1. Sr$_3$GaP$_3$ (#64), n-type conduction: r²SCAN + SOC (remark: The undoped crystal's own electrons and holes change the coefficient by 10 μV/K or more up to 10¹⁸ per cm³ at 900 K, and the second set's often at heavier doping and lower temperature too. Those values hang on the gap, and on giving electrons and holes the same relaxation time. r2SCAN usually makes a gap too narrow. HSE06 gives these bands a gap of 1.37 eV) thermopower S with 1e+18 carriers/cm³ at 900 K -549 uV/K, thermopower S with 1e+19 carriers/cm³ at 900 K -381 uV/K, thermopower S with 1e+20 carriers/cm³ at 900 K -199 uV/K, thermopower S with 1e+21 carriers/cm³ at 900 K -75 uV/K
2. Ag2SeO4 (Fddd), holes: r²SCAN + SOC (remark: The undoped crystal's own electrons and holes change the coefficient by 10 μV/K or more up to 10¹⁸ per cm³ at 600 K and up to 10¹⁹ at 900 K, and the second set's often at heavier doping and lower temperature too. Those values, of which some even have their sign reversed, hang on the gap, and on giving electrons and holes the same relaxation time. r2SCAN usually makes a gap too narrow. HSE06 gives these bands a gap of 2.16 eV) thermopower S with 1e+18 carriers/cm³ at 900 K -383 uV/K, thermopower S with 1e+19 carriers/cm³ at 900 K 406 uV/K, thermopower S with 1e+20 carriers/cm³ at 900 K 452 uV/K, thermopower S with 1e+21 carriers/cm³ at 900 K 257 uV/K
3. germania (#5), holes: HSE06 + SOC (remark: The holes are so heavy that they may hop rather than move in bands, which the calculation assumes) thermopower S with 1e+18 carriers/cm³ at 900 K 857 uV/K, thermopower S with 1e+19 carriers/cm³ at 900 K 659 uV/K, thermopower S with 1e+20 carriers/cm³ at 900 K 461 uV/K, thermopower S with 1e+21 carriers/cm³ at 900 K 263 uV/K
4. alpha-zirconium nitride iodide, holes: r²SCAN + SOC thermopower S with 1e+18 carriers/cm³ at 900 K 665 uV/K, thermopower S with 1e+19 carriers/cm³ at 900 K 469 uV/K, thermopower S with 1e+20 carriers/cm³ at 900 K 289 uV/K, thermopower S with 1e+21 carriers/cm³ at 900 K 163 uV/K
5. AlTaS$_4$ (#10), n-type conduction: r²SCAN + SOC (remark: The undoped crystal's own electrons and holes change the coefficient by 10 μV/K or more up to 10¹⁸ per cm³ at 300 K, up to 10¹⁹ at 600 K and up to 10²⁰ at 900 K, and the second set's often at heavier doping and lower temperature too. Those values hang on the gap, and on giving electrons and holes the same relaxation time. r2SCAN usually makes a gap too narrow. HSE06 gives these bands a gap of 0.55 eV) thermopower S with 1e+18 carriers/cm³ at 900 K -89 uV/K, thermopower S with 1e+19 carriers/cm³ at 900 K -109 uV/K, thermopower S with 1e+20 carriers/cm³ at 900 K -181 uV/K, thermopower S with 1e+21 carriers/cm³ at 900 K -74 uV/K
6. AgAsTeO6 (P-31c), holes: HSE06 + SOC thermopower S with 1e+18 carriers/cm³ at 900 K 832 uV/K, thermopower S with 1e+19 carriers/cm³ at 900 K 634 uV/K, thermopower S with 1e+20 carriers/cm³ at 900 K 435 uV/K, thermopower S with 1e+21 carriers/cm³ at 900 K 235 uV/K
7. S (P3221), electrons: r²SCAN + SOC thermopower S with 1e+18 carriers/cm³ at 900 K -712 uV/K, thermopower S with 1e+19 carriers/cm³ at 900 K -514 uV/K, thermopower S with 1e+20 carriers/cm³ at 900 K -317 uV/K, thermopower S with 1e+21 carriers/cm³ at 900 K -134 uV/K
8. MgSnN2 (Pna21), holes: r²SCAN + SOC thermopower S with 1e+18 carriers/cm³ at 900 K 765 uV/K, thermopower S with 1e+19 carriers/cm³ at 900 K 568 uV/K, thermopower S with 1e+20 carriers/cm³ at 900 K 372 uV/K, thermopower S with 1e+21 carriers/cm³ at 900 K 195 uV/K
9. CdBeTe$_2$ (#122), holes: r²SCAN + SOC thermopower S with 1e+18 carriers/cm³ at 900 K 620 uV/K, thermopower S with 1e+19 carriers/cm³ at 900 K 422 uV/K, thermopower S with 1e+20 carriers/cm³ at 900 K 233 uV/K, thermopower S with 1e+21 carriers/cm³ at 900 K 91 uV/K
10. wurtzite beryllium sulfide, holes: HSE06 + SOC thermopower S with 1e+18 carriers/cm³ at 900 K 694 uV/K, thermopower S with 1e+19 carriers/cm³ at 900 K 496 uV/K, thermopower S with 1e+20 carriers/cm³ at 900 K 302 uV/K, thermopower S with 1e+21 carriers/cm³ at 900 K 136 uV/K
11. half-Heusler NbIrGe, n-type conduction: r²SCAN + SOC (remark: The undoped crystal's own electrons and holes change the coefficient by 10 μV/K or more up to 10¹⁸ per cm³ at 900 K, and the second set's often at heavier doping and lower temperature too. Those values hang on the gap, and on giving electrons and holes the same relaxation time. HSE06 gives these bands a gap of 1.27 eV) thermopower S with 1e+18 carriers/cm³ at 900 K -356 uV/K, thermopower S with 1e+19 carriers/cm³ at 900 K -378 uV/K, thermopower S with 1e+20 carriers/cm³ at 900 K -200 uV/K, thermopower S with 1e+21 carriers/cm³ at 900 K -90 uV/K
12. Ba$_4$ZrO$_6$ (#167), n-type conduction: r²SCAN + SOC (remark: The electrons are so heavy that they may hop rather than move in bands, which the calculation assumes) thermopower S with 1e+18 carriers/cm³ at 900 K -813 uV/K, thermopower S with 1e+19 carriers/cm³ at 900 K -615 uV/K, thermopower S with 1e+20 carriers/cm³ at 900 K -416 uV/K, thermopower S with 1e+21 carriers/cm³ at 900 K -215 uV/K
13. Ag$_2$CdSiSe$_4$ (#121), holes: HSE06 + SOC thermopower S with 1e+18 carriers/cm³ at 900 K 732 uV/K, thermopower S with 1e+19 carriers/cm³ at 900 K 535 uV/K, thermopower S with 1e+20 carriers/cm³ at 900 K 338 uV/K, thermopower S with 1e+21 carriers/cm³ at 900 K 155 uV/K
14. t-lanthanum vanadate, holes: r²SCAN + SOC thermopower S with 1e+18 carriers/cm³ at 900 K 867 uV/K, thermopower S with 1e+19 carriers/cm³ at 900 K 669 uV/K, thermopower S with 1e+20 carriers/cm³ at 900 K 470 uV/K, thermopower S with 1e+21 carriers/cm³ at 900 K 273 uV/K
15. Ta3S5 (P1), holes: r²SCAN + SOC (remark: The undoped crystal's own electrons and holes change the coefficient by 10 μV/K or more up to 10²⁰ per cm³ at 300 K, up to 10²⁰ at 600 K and up to 10²⁰ at 900 K, and the second set's often at heavier doping and lower temperature too. Those values hang on the overlap, and on giving electrons and holes the same relaxation time. r2SCAN can close a real gap. HSE06 gives these bands no gap) thermopower S with 1e+18 carriers/cm³ at 900 K 47 uV/K, thermopower S with 1e+19 carriers/cm³ at 900 K 49 uV/K, thermopower S with 1e+20 carriers/cm³ at 900 K 65 uV/K, thermopower S with 1e+21 carriers/cm³ at 900 K 83 uV/K
16. Li3N (P6/mmm), holes: HSE06 + SOC thermopower S with 1e+18 carriers/cm³ at 900 K 776 uV/K, thermopower S with 1e+19 carriers/cm³ at 900 K 578 uV/K, thermopower S with 1e+20 carriers/cm³ at 900 K 381 uV/K, thermopower S with 1e+21 carriers/cm³ at 900 K 196 uV/K